crystal & system & method & E_mix (reference: Hf3ZrSe7Te and Ti3ZrSe7Te sheets of the same type) [meV atom⁻¹] \\
\hline
Hf2TiZrSe7Te & sheet & MACE-MPA-0 (machine-learned potential) & 5.312 \\
HfTi2ZrSe7Te & two-dimensional (2D) nanosheet & DFT-PBE & 8.324 \\